Computed values

Ti3Co2Ga4 (C2/m) was studied in r2SCAN meta-GGA, where its average volume per atom equals 14.3 Å3/atom. La6AgAl5 (Cmmm) was studied in r2SCAN meta-GGA, where its absorptive part of the interband relative permittivity at 3 eV equals 10 and its absorptive part of the interband relative permittivity at 5 eV equals 4.8.